Computed values

We ran DFT-LDA on polar orthorhombic HfO$_2$ with Sn substituting for 12.5% of the cations (stress-free, one SQS (Hf$_{28}$Sn$_4$O$_{64}$), homogeneous switching, polar layers become spacers and spacers become polar) (remark: the same calculation in r2SCAN+rVV10 missed its lab check; real films switch at far lower fields) and found that its intrinsic coercive field from the path's steepest slope (forward) is 15.5 MV/cm and its intrinsic coercive field from the path's steepest slope (backward) is 15.1 MV/cm.
When the gas-phase dissociation Mo(CO)3(PMe3)⁺ → Mo(CO)2(PMe3) + CO⁺ is calculated with ωB97M-V//ωB97X-D3(BJ) (remark: not checked against measurements), the dissociation energy at 0 K is 9.21 eV.
We ran scalar-relativistic Hartree-Fock on a single gas-phase pair of neutral Co and Zn atoms (lowest state found, impact parameter b = 0, vs. E$_{cm}$) (remark: not checked against measurements) and found that its distance of closest approach (at 3000 eV) is 0.3806 Å.
When gaseous Rh(Me-amd)(CO)2⁺ (doublet, cation of: dicarbonyl(N,N'-dimethylacetamidinato)rhodium) is calculated with ωB97X-D3(BJ), the zero-point energy is 4.026 eV.
We ran ωB97M-V//ωB97X-D3(BJ) on ion-pair production in the gas phase (e + InBr$_2$ → InBr⁺ + Br⁻ + e) (remark: not checked against measurements) and found that its thermochemical threshold energy at 0 K is 7.37 eV.
When a Hf atom (in C7H12HfNO; bonded to O, N and 5 C, and to 2 O of the surface) of the adsorbed product of the step O-Hf(C5H5)(NMe2)2* + H2O → O-Hf(C5H5)(NMe2)(OH)* + HNMe2 (earlier: HfCp(NMe2)3 binds at O-H and loses NMe2 as HNMe2) on hydroxylated monoclinic ZrO2(-111), with 4.5 bridging OH per nm² (coverage 0.75 per nm²) is calculated with r²SCAN+rVV10 (remark: the product may have lower forms), the height above the adsorbate-free surface's top heavy atom is 1.2 Å.
When the gas-phase reaction Ru(C2H5)Cp(CO)2 + Si(NH2)4 → Ru(NHSi(NH2)3)Cp(CO)2 + C2H6 (second reactant: a molecular model of an amino group; surface modeled: silicon nitride) is calculated with PW6B95-D3(BJ)//ωB97X-D3(BJ) (remark: not checked against measurements), the reaction enthalpy at 298 K is 12.4 kJ/mol.
When an O atom (bonded to 3 In and 1 Ga; 3.36 Å from the defect) at an O vacancy holding one H (charge +1; as H on metal; the missing O was bonded to 3 In and 1 Ga; nearest metals Ga at 1.9 Å, In at 2.5 Å, In at 2.5 Å, In at 2.6 Å and Ga at 3.3 Å) in low-density amorphous InGaZnO$_4$ (5.53 g/cm³) is calculated with HSE06 on r²SCAN geometries (remark: such values missed their lab check; a learned potential made the glass), the quadrupole coupling C_Q of ¹⁷O is -2.22 MHz.